According to r2SCAN on HSE06 geometries, interstitial Cd in diamond cubic Si in Fd-3m (charge +1, spin 1/2, about Td symmetry, nucleus: Si with 4 Si at 2.35 to 2.36 Å, 4.72 Å from the atom with the most spin, mean of 4 alike) (remark: this charge is never the stable one; probably depends on the cell's size; the isotropic part lacks core polarization) has a Si-29 contact hyperfine constant of -19.0 MHz and a ²⁹Si dipolar hyperfine coupling T (A∥ = a<sub>iso</sub> + 2T) of -0.37 MHz.

At the DD-PBE0 on HSE06 geometries level, the v<sub>C</sub>-P<sub>C</sub> complex in 4H-SiC in P6<sub>3</sub>mc, No. 186 (4H polytype, charge +2, spin 1/2, on the quasi-cubic site of C and the quasi-cubic site of C, about C1 symmetry, nucleus: Si with 3 C at 1.84 to 1.88 Å, 3.23 Å from the atom with the most spin) (remark: the isotropic part lacks core polarization) shows a Si-29 contact hyperfine constant of -87.5 MHz and a ²⁹Si dipolar hyperfine coupling T (A∥ = a<sub>iso</sub> + 2T) of -19.7 MHz.